amorphous In-Zn oxide (In:Zn = 1:2), O atom (bonded to 1 In and 3 Zn; 3.29 Å from the defect) at an O vacancy (charge 0; the missing O was bonded to 1 In and 3 Zn; nearest metals Zn at 1.5 Å, Zn at 1.7 Å, Zn at 1.8 Å, In at 2.8 Å and In at 2.9 Å) | HSE06 on r2SCAN geometries (remark: such values missed their lab check; a learned potential made the glass) | ¹⁷O quadrupole coupling C_Q (eQV_zz/h): -3.54 MHz
amorphous InZnO_x (In/Zn = 5/1), O atom (bonded to 3 In; 3.13 Å from the defect) at an O vacancy holding one H (charge -1; as H on metal; the missing O was bonded to 3 In; nearest metals In at 1.9 Å, In at 2.0 Å, In at 3.4 Å, In at 3.5 Å and Zn at 3.5 Å) | r2SCAN (remark: such values missed their lab check; a learned potential made the glass; it may ionize in a larger cell; metals trap two of the electrons, and in HSE06 such forms are almost never as stable as charge +1) | ¹⁷O quadrupole coupling C_Q (eQV_zz/h): 5.08 MHz | electric-field-gradient (EFG) asymmetry η: 0.54
amorphous In-Ga-Zn oxide (In:Ga:Zn = 1:4:1), O atom (bonded to 3 Ga at 1.87 to 1.98 Å), defect-free, quenched sample 4 | HSE06 on r2SCAN geometries (remark: such values missed their lab check; a learned potential made the glass) | ¹⁷O quadrupole coupling C_Q (eQV_zz/h): 6.04 MHz
amorphous GaZnO_x (Ga/Zn = 2/1), O atom (bonded to 2 Ga and 1 Zn at 1.83 to 2.13 Å), non-defective cell, melt-quench realization 3 | r2SCAN (remark: such values missed their lab check; a learned potential made the glass; the sign means little, as η is near 1) | ¹⁷O quadrupole coupling C_Q (eQV_zz/h): -4.77 MHz | electric-field-gradient (EFG) asymmetry η: 0.90
amorphous GaZnO_x (Ga/Zn = 5/1), O atom (bonded to 2 Ga and 1 Zn; 3.67 Å from the defect) at an O vacancy (charge +2; the missing O was bonded to 2 Ga and 1 Zn; nearest metals Zn at 2.1 Å, Ga at 2.4 Å, Ga at 2.6 Å, Ga at 2.9 Å and Ga at 3.2 Å) | HSE06 on r2SCAN geometries (remark: such values missed their lab check; a learned potential made the glass) | ¹⁷O quadrupole coupling C_Q (eQV_zz/h): -4.60 MHz
a-In<sub>2</sub>O<sub>3</sub>, O atom (bonded to 3 In; 2.52 Å from the defect) at an O vacancy with one H 2.1 Å away (charge -1; as H on metal; the missing O was bonded to 3 In; the metals nearest to the vacant site are In at 1.6 Å, In at 1.8 Å, In at 2.1 Å, In at 3.6 Å and In at 3.8 Å) | r2SCAN (remark: such values missed their lab check; a learned potential made the glass; it may ionize in a larger cell; metals trap two of the electrons, and in HSE06 such forms are almost never as stable as charge +1) | ¹⁷O quadrupole coupling C_Q (eQV_zz/h): 5.18 MHz | electric-field-gradient (EFG) asymmetry η: 0.62
amorphous InZnO_x (In/Zn = 1/5), O atom (bonded to 1 In and 3 Zn; 2.56 Å from the defect) at interstitial H (charge -1; as H on metal; nearest metals In at 1.8 Å, Zn at 1.8 Å, Zn at 2.8 Å, Zn at 2.9 Å and Zn at 3.0 Å) | r2SCAN (remark: such values missed their lab check; a learned potential made the glass; usually not the lowest form at this charge) | ¹⁷O quadrupole coupling C_Q (eQV_zz/h): 2.39 MHz | electric-field-gradient (EFG) asymmetry η: 0.46
amorphous multicomponent oxide with In, Ga and Zn cations in a mole ratio of 2:1:3, O atom (bonded to 2 In and 2 Zn; 3.13 Å from the defect) at an O vacancy (charge 0; the missing O was bonded to 1 Ga and 3 Zn; nearest metals Ga at 1.6 Å, Zn at 1.7 Å, Zn at 1.9 Å, Zn at 2.4 Å and Zn at 3.4 Å) | HSE06 on r2SCAN geometries (remark: such values missed their lab check; a learned potential made the glass) | ¹⁷O quadrupole coupling C_Q (eQV_zz/h): -2.54 MHz
amorphous InGaZnO4, O atom (bonded to 2 In and 1 Ga; 2.87 Å from the defect) at an O vacancy with one H 2.3 Å away (charge -1; as H on metal; the missing O was bonded to 1 In and 2 Ga; the metals nearest to the vacant site are Ga at 1.5 Å, Zn at 1.6 Å, Zn at 2.3 Å, Ga at 2.5 Å and Ga at 3.0 Å) | LAK on r2SCAN geometries (remark: such values missed their lab check; a learned potential made the glass; metals trap two of the electrons, and in HSE06 such forms are almost never as stable as charge +1) | ¹⁷O quadrupole coupling C_Q (eQV_zz/h): 5.34 MHz
amorphous GaZnO_x (Ga/Zn = 1/2), O atom (bonded to 3 Ga and 1 Zn; 3.72 Å from the defect) at interstitial H (charge +1; as a hydroxyl; nearest metals Ga at 2.4 Å, Zn at 2.4 Å, Zn at 2.5 Å, Zn at 2.9 Å and Zn at 3.0 Å) | r2SCAN (remark: such values missed their lab check; a learned potential made the glass; includes a lasting rearrangement of the glass; the sign means little, as η is near 1) | ¹⁷O quadrupole coupling C_Q (eQV_zz/h): -3.17 MHz | electric-field-gradient (EFG) asymmetry η: 0.96
amorphous multicomponent oxide with In, Ga and Zn cations in a mole ratio of 1:1:4, O atom (bonded to 4 Zn at 1.90 to 2.27 Å), non-defective cell, melt-quench realization 5 | r2SCAN (remark: such values missed their lab check; a learned potential made the glass) | ¹⁷O quadrupole coupling C_Q (eQV_zz/h): -2.08 MHz | electric-field-gradient (EFG) asymmetry η: 0.60
amorphous InGaO_x (In/Ga = 1/2), O atom (bonded to 3 Ga; 2.77 Å from the defect) at interstitial H (charge -1; as H on metal; nearest metals Ga at 1.6 Å, In at 2.5 Å, Ga at 2.7 Å, Ga at 2.8 Å and In at 3.5 Å) | r2SCAN (remark: such values missed their lab check; a learned potential made the glass; usually not the lowest form at this charge; includes a lasting rearrangement of the glass) | ¹⁷O quadrupole coupling C_Q (eQV_zz/h): 5.09 MHz | electric-field-gradient (EFG) asymmetry η: 0.53
amorphous In-Ga-Zn oxide (In:Ga:Zn = 4:1:1), O atom (bonded to 2 In and 1 Ga; 3.96 Å from the defect) at interstitial H (charge -1; as a hydroxyl; nearest metals Ga at 2.4 Å, In at 2.7 Å, In at 2.7 Å, In at 2.9 Å and In at 3.1 Å) | HSE06 on r2SCAN geometries (remark: such values missed their lab check; a learned potential made the glass; metals trap two of the electrons, and in HSE06 such forms are almost never as stable as charge +1; includes a lasting rearrangement of the glass) | ¹⁷O quadrupole coupling C_Q (eQV_zz/h): 4.78 MHz
amorphous GaZnO_x (Ga/Zn = 1/5), O atom (bonded to 4 Zn; 2.62 Å from the defect) at interstitial H (charge -1; as H on metal; nearest metals Zn at 1.6 Å, Zn at 1.7 Å, Zn at 3.1 Å, Zn at 3.5 Å and Ga at 3.5 Å) | LAK on r2SCAN geometries (remark: such values missed their lab check; a learned potential made the glass; usually not the lowest form at this charge; includes a lasting rearrangement of the glass) | ¹⁷O quadrupole coupling C_Q (eQV_zz/h): 2.26 MHz
amorphous InGaO_x (In/Ga = 3/1), O atom (bonded to 4 In; 2.67 Å from the defect) (the higher in coupling of 2 such) at an O vacancy holding two H (charge 0; as two H on metals; the missing O was bonded to 3 In and 1 Ga; nearest metals In at 2.1 Å, Ga at 2.2 Å, In at 2.3 Å, In at 2.4 Å and In at 3.3 Å) | HSE06 on r2SCAN geometries (remark: such values missed their lab check; a learned potential made the glass) | ¹⁷O quadrupole coupling C_Q (eQV_zz/h): 2.72 MHz
amorphous multicomponent oxide with In, Ga and Zn cations in a mole ratio of 1:3:2, O atom (bonded to 1 In and 2 Ga; 3.54 Å from the defect) at interstitial H (charge -1; as a hydroxyl; nearest metals Ga at 2.4 Å, Zn at 2.4 Å, In at 2.7 Å, Ga at 3.0 Å and Ga at 3.0 Å) | r2SCAN (remark: such values missed their lab check; a learned potential made the glass; metals trap two of the electrons, and in HSE06 such forms are almost never as stable as charge +1; the sign means little, as η is near 1) | ¹⁷O quadrupole coupling C_Q (eQV_zz/h): 4.11 MHz | electric-field-gradient (EFG) asymmetry η: 0.94
amorphous InZnO_x (In/Zn = 2/1), O atom (bonded to 3 In and 1 Zn; 3.83 Å from the defect) at interstitial H (charge -1; as a hydroxyl; nearest metals In at 2.4 Å, In at 2.6 Å, Zn at 2.7 Å, Zn at 2.7 Å and In at 2.8 Å) | HSE06 on r2SCAN geometries (remark: such values missed their lab check; a learned potential made the glass; it may ionize in a larger cell; metals trap two of the electrons, and in HSE06 such forms are almost never as stable as charge +1) | ¹⁷O quadrupole coupling C_Q (eQV_zz/h): 2.20 MHz
amorphous InGaO_x (In/Ga = 1/1), O atom (of a hydroxyl; neighbours Ga at 2.09 Å (which has 4 O), In at 2.40 Å (6 O), In at 2.40 Å (6 O); H at 0.973 Å; 0.97 Å from the defect) at interstitial H (charge -1; as a hydroxyl; nearest metals Ga at 2.6 Å, In at 2.6 Å, In at 2.6 Å, Ga at 3.1 Å and In at 3.2 Å) | r2SCAN (remark: such values missed their lab check; a learned potential made the glass; it may ionize in a larger cell; metals trap two of the electrons, and in HSE06 such forms are almost never as stable as charge +1; includes a lasting rearrangement of the glass) | ¹⁷O quadrupole coupling C_Q (eQV_zz/h): -6.14 MHz | electric-field-gradient (EFG) asymmetry η: 0.15
amorphous In-Ga-Zn oxide (In:Ga:Zn = 3:1:2), O atom (bonded to 4 In; 3.38 Å from the defect) at an O vacancy with one H 2.0 Å away (charge -1; as H on metal; the missing O was bonded to 3 In; the metals nearest to the vacant site are In at 1.7 Å, In at 1.7 Å, In at 2.2 Å, Ga at 3.6 Å and Ga at 3.6 Å) | HSE06 on r2SCAN geometries (remark: such values missed their lab check; a learned potential made the glass; metals trap two of the electrons, and in HSE06 such forms are almost never as stable as charge +1) | ¹⁷O quadrupole coupling C_Q (eQV_zz/h): 3.45 MHz
amorphous GaZnO_x (Ga/Zn = 1/1), O atom (bonded to 2 Ga and 1 Zn; 2.41 Å from the defect) at interstitial H (charge -1; as a hydroxyl; nearest metals Zn at 2.4 Å, Zn at 2.5 Å, Ga at 2.6 Å, Ga at 2.8 Å and Zn at 3.0 Å) | HSE06 on r2SCAN geometries (remark: such values missed their lab check; a learned potential made the glass; metals trap two of the electrons; includes a lasting rearrangement of the glass) | ¹⁷O quadrupole coupling C_Q (eQV_zz/h): 5.15 MHz
amorphous multicomponent oxide with In, Ga and Zn cations in a mole ratio of 10:1:1, O atom (bonded to 3 In and 1 Zn; 2.79 Å from the defect) at an O vacancy holding one H (charge +1; as H on metal; the missing O was bonded to 4 In; nearest metals In at 2.0 Å, In at 2.5 Å, In at 2.6 Å, In at 3.4 Å and In at 4.2 Å) | HSE06 on r2SCAN geometries (remark: such values missed their lab check; a learned potential made the glass) | ¹⁷O quadrupole coupling C_Q (eQV_zz/h): 2.73 MHz
amorphous In-Ga oxide (In:Ga = 2:1), O atom (neighbours Ga at 2.03 Å (which has 5 O), Ga at 2.04 Å (5 O), In at 2.18 Å (5 O), In at 2.37 Å (6 O); 2.42 Å from the defect) at interstitial H (charge -1; as H on metal; nearest metals Ga at 1.7 Å, In at 2.2 Å, In at 2.8 Å, Ga at 2.9 Å and Ga at 3.1 Å) | HSE06 on r2SCAN geometries (remark: such values missed their lab check; a learned potential made the glass; the structure isn't a minimum in HSE06; usually not the lowest form at this charge) | ¹⁷O quadrupole coupling C_Q (eQV_zz/h): -2.58 MHz | electric-field-gradient (EFG) asymmetry η: 0.60
amorphous multicomponent oxide with In, Ga and Zn cations in a mole ratio of 1:2:1, O atom (bonded to 2 In, 1 Ga and 1 Zn at 1.92 to 2.54 Å), non-defective cell, melt-quench realization 7 | r2SCAN (remark: such values missed their lab check; a learned potential made the glass) | ¹⁷O quadrupole coupling C_Q (eQV_zz/h): -2.63 MHz | electric-field-gradient (EFG) asymmetry η: 0.60
amorphous multicomponent oxide with In, Ga and Zn cations in a mole ratio of 3:1:1, O atom (bonded to 2 In and 1 Zn; to 3 In and 1 Zn without the defect; 1.55 Å from the defect) at interstitial H (charge -1; as a hydroxyl; nearest metals Zn at 2.5 Å, In at 2.6 Å, In at 2.6 Å, Ga at 2.6 Å and In at 2.9 Å) | HSE06 on r2SCAN geometries (remark: such values missed their lab check; a learned potential made the glass; metals trap two of the electrons, and in HSE06 such forms are almost never as stable as charge +1; includes a lasting rearrangement of the glass) | ¹⁷O quadrupole coupling C_Q (eQV_zz/h): 3.70 MHz